{"compound": "Si(111), with one H on each top Si atom, then modified (added HCl: 0.9 per nm²)", "system": "recoil ejection of SiCl from the surface, kick along the outward normal to the group SiCl as a whole, which has 3 Si-Si bonds to the surface and whose Si lies 2.24 Å below the highest atom, 1.15 nm² cell at 0 K", "method": "r²SCAN+rVV10 on r²SCAN geometries", "remark": "the same calculation in r2SCAN missed its lab check on differences between elements' cohesive energies", "frozen-geometry removal energy E_rem of neutral SiCl [eV]": 6.54}
{"compound": "α-cristobalite SiO2(101) with 4.9 F per nm²", "system": "recoil ejection of F from the surface, kick along the outward normal to the F atom, which has 1 F-Si bond to the surface and is outermost, 1.63 nm² cell at 0 K", "method": "RPBE on r²SCAN geometries", "remark": "not checked against measurements", "rigid dissociation energy for loss of neutral F (no atoms relaxed) [eV]": 6.74}
{"compound": "clean Si0.5Ge0.5(100) with the p(2×2) buckled-dimer reconstruction", "system": "recoil ejection of Ge from the surface, kick 25° from the outward normal at a random open azimuth to the Ge atom, which has 2 Ge-Ge and 1 Ge-Si bonds to the surface and is outermost, 1.22 nm² cell at 0 K", "method": "r²SCAN", "remark": "not checked against measurements", "rigid dissociation energy for loss of neutral Ge (no atoms relaxed) [eV]": 5.47}
{"compound": "β-Si3N4(0001) with 6.0 OH and 6.0 NH per nm²", "system": "recoil ejection of N from the surface, kick along the outward normal to the N atom, which has 3 N-Si bonds to the surface and lies 1.18 Å below the highest atom, 1.50 nm² cell at 0 K", "method": "RPBE on r²SCAN geometries", "remark": "not checked against measurements", "rigid dissociation energy for loss of neutral N (no atoms relaxed) [eV]": 10.93}